AMSET (on r²SCAN+U's bands) run on CoAuO2 [R-3m, No. 166], wavelength: 530, thickness: 600, diameter: 10, bias: 0.5, gap: HSE06, bands: semilocal finished: electron drift mobility in the photodiode = 372.9 cm² V⁻¹ s⁻¹, hole mobility in the photodiode = 306.6 cm² V⁻¹ s⁻¹
r²SCAN+rVV10 run on MAB phase Mo2AlB2 finished: bulk elastic modulus = 255 GPa